formula  space group  method  result
CsCuKSb  Cmcm  r²SCAN+rVV10  main component Vzz of the EFG tensor at Cs -6.21 ×10²¹ V/m²; asymmetry parameter of the electric field gradient at Cs 0.28; magnitude of CQ(Cs) 0.515 MHz; highest pure quadrupole resonance frequency of cesium 0.109 MHz; main component Vzz of the EFG tensor at K -0.51 ×10²¹ V/m²; asymmetry parameter of the electric field gradient at K 0.70
KSbOSe  Cc  r²SCAN+rVV10  main component Vzz of the EFG tensor at Se 30.5 ×10²¹ V/m²; asymmetry parameter of the electric field gradient at Se 0.41
Cm4Rh3Cu  Pmm2  r²SCAN  main component Vzz of the EFG tensor at Cu 4.71 ×10²¹ V/m²; asymmetry parameter of the electric field gradient at Cu 0.29; magnitude of CQ(Cu) 25.0 MHz; highest pure quadrupole resonance frequency of copper 12.7 MHz
PdRh2Ru  R-3m  r²SCAN  main component Vzz of the EFG tensor at Ru 1.78 ×10²¹ V/m²; asymmetry parameter of the electric field gradient at Ru 0.00; magnitude of CQ(Ru) 19.8 MHz; highest pure quadrupole resonance frequency of ruthenium 5.95 MHz; main component Vzz of the EFG tensor at Rh 1.81 ×10²¹ V/m²; asymmetry parameter of the electric field gradient at Rh 0.00
TlCuScF6  C2  r²SCAN+U  main component Vzz of the EFG tensor at Tl -5.10 ×10²¹ V/m²; asymmetry parameter of the electric field gradient at Tl 0.63; main component Vzz of the EFG tensor at Cu -25.0 ×10²¹ V/m²; asymmetry parameter of the electric field gradient at Cu 0.05; magnitude of CQ(Cu) 133 MHz; highest pure quadrupole resonance frequency of copper 66.5 MHz
BaCd2Ge2  I4/mmm  r²SCAN  main component Vzz of the EFG tensor at Ge 7.34 ×10²¹ V/m²; asymmetry parameter of the electric field gradient at Ge 0.00; magnitude of CQ(Ge) 34.8 MHz; highest pure quadrupole resonance frequency of germanium 5.80 MHz
AgNp2S6Tl3  C2/m  r²SCAN+rVV10  main component Vzz of the EFG tensor at Ag -3.35 ×10²¹ V/m²; asymmetry parameter of the electric field gradient at Ag 0.49
Ra2LuMoO6  Immm  r²SCAN+U  main component Vzz of the EFG tensor at Ra -6.63 ×10²¹ V/m²; asymmetry parameter of the electric field gradient at Ra 0.31; main component Vzz of the EFG tensor at Lu -3.97 ×10²¹ V/m²; asymmetry parameter of the electric field gradient at Lu 0.44; magnitude of CQ(Lu) 335 MHz; highest pure quadrupole resonance frequency of lutetium 70.3 MHz
Br6LiSn2Tl  R3  r²SCAN+rVV10  main component Vzz of the EFG tensor at Li 0.00 ×10²¹ V/m²; main component Vzz of the EFG tensor at Tl 1.28 ×10²¹ V/m²; asymmetry parameter of the electric field gradient at Tl 0.00
Al3AuSn2Y3  P-62m  r²SCAN  main component Vzz of the EFG tensor at Sn -17.0 ×10²¹ V/m²; asymmetry parameter of the electric field gradient at Sn 0.00
CuIO2Sr2  R-3m  r²SCAN  main component Vzz of the EFG tensor at Sr 9.97 ×10²¹ V/m²; asymmetry parameter of the electric field gradient at Sr 0.00; magnitude of CQ(Sr) 73.5 MHz; highest pure quadrupole resonance frequency of strontium 12.3 MHz; main component Vzz of the EFG tensor at Cu -10.2 ×10²¹ V/m²; asymmetry parameter of the electric field gradient at Cu 0.00
CoCrIr2  Amm2  r²SCAN  main component Vzz of the EFG tensor at Co 1.52 ×10²¹ V/m²; asymmetry parameter of the electric field gradient at Co 0.33; magnitude of CQ(Co) 15.4 MHz; highest pure quadrupole resonance frequency of cobalt 3.27 MHz
Hf2(AsO4)2(SO4)  Cc  r²SCAN  main component Vzz of the EFG tensor at S 1.07 ×10²¹ V/m²; asymmetry parameter of the electric field gradient at S 0.81; magnitude of CQ(S) 1.80 MHz; highest pure quadrupole resonance frequency of sulfur 0.996 MHz
CrP4  C2/m  r²SCAN  main component Vzz of the EFG tensor at Cr 1.58 ×10²¹ V/m²; asymmetry parameter of the electric field gradient at Cr 0.66; magnitude of CQ(Cr) 5.72 MHz; highest pure quadrupole resonance frequency of chromium 3.06 MHz
As4IKO6  P6/mmm  r²SCAN+rVV10  main component Vzz of the EFG tensor at I 4.70 ×10²¹ V/m²; asymmetry parameter of the electric field gradient at I 0.00; magnitude of CQ(I) 78.2 MHz; highest pure quadrupole resonance frequency of iodine 23.5 MHz
BiIn2Sn4  Cmmm  r²SCAN  main component Vzz of the EFG tensor at In 5.49 ×10²¹ V/m²; asymmetry parameter of the electric field gradient at In 0.94; magnitude of CQ(In) 103 MHz; highest pure quadrupole resonance frequency of indium 15.8 MHz; main component Vzz of the EFG tensor at Bi 14.1 ×10²¹ V/m²; asymmetry parameter of the electric field gradient at Bi 0.08
C12H8O3S  P-1  r²SCAN+rVV10  main component Vzz of the EFG tensor at S -0.86 ×10²¹ V/m²; asymmetry parameter of the electric field gradient at S 0.77; magnitude of CQ(S) 1.45 MHz; highest pure quadrupole resonance frequency of sulfur 0.793 MHz
AlLa5Se4  I4/m  r²SCAN+rVV10  main component Vzz of the EFG tensor at Al 0.97 ×10²¹ V/m²; asymmetry parameter of the electric field gradient at Al 0.00; magnitude of CQ(Al) 3.45 MHz; highest pure quadrupole resonance frequency of aluminum 1.04 MHz; main component Vzz of the EFG tensor at Se 1.64 ×10²¹ V/m²; asymmetry parameter of the electric field gradient at Se 0.53
As4Cu3MnSr2  P-4m2  r²SCAN  main component Vzz of the EFG tensor at Sr 1.05 ×10²¹ V/m²; asymmetry parameter of the electric field gradient at Sr 0.04; magnitude of CQ(Sr) 7.72 MHz; highest pure quadrupole resonance frequency of strontium 1.29 MHz; main component Vzz of the EFG tensor at Mn 0.42 ×10²¹ V/m²; asymmetry parameter of the electric field gradient at Mn 0.00
Br4GaLi  P21/c  r²SCAN+rVV10  main component Vzz of the EFG tensor at Li 0.036 ×10²¹ V/m²; asymmetry parameter of the electric field gradient at Li 0.62; magnitude of CQ(Li) 0.034 MHz; highest pure quadrupole resonance frequency of lithium 0.018 MHz; main component Vzz of the EFG tensor at Ga 2.41 ×10²¹ V/m²; asymmetry parameter of the electric field gradient at Ga 0.97
GeHgNa2O4  Pmn21  r²SCAN  main component Vzz of the EFG tensor at Na -0.75 ×10²¹ V/m²; asymmetry parameter of the electric field gradient at Na 0.56; magnitude of CQ(Na) 1.88 MHz; highest pure quadrupole resonance frequency of sodium 0.987 MHz; main component Vzz of the EFG tensor at Ge -1.66 ×10²¹ V/m²; asymmetry parameter of the electric field gradient at Ge 0.42
Ba2O6TeTi  R3  r²SCAN  main component Vzz of the EFG tensor at Ti 3.59 ×10²¹ V/m²; asymmetry parameter of the electric field gradient at Ti 0.00; magnitude of CQ(Ti) 21.4 MHz; highest pure quadrupole resonance frequency of titanium 4.59 MHz; main component Vzz of the EFG tensor at Te -26.1 ×10²¹ V/m²; asymmetry parameter of the electric field gradient at Te 0.00
Li3S4Sb  I-42m  r²SCAN  main component Vzz of the EFG tensor at Sb 0.187 ×10²¹ V/m²; asymmetry parameter of the electric field gradient at Sb 0.00; magnitude of CQ(Sb) 2.46 MHz; highest pure quadrupole resonance frequency of antimony 0.737 MHz; main component Vzz of the EFG tensor at S 20.5 ×10²¹ V/m²; asymmetry parameter of the electric field gradient at S 0.05
Ca2CuSb2  Cmc21  r²SCAN+rVV10  main component Vzz of the EFG tensor at Cu -1.26 ×10²¹ V/m²; asymmetry parameter of the electric field gradient at Cu 0.60; magnitude of CQ(Cu) 6.69 MHz; highest pure quadrupole resonance frequency of copper 3.54 MHz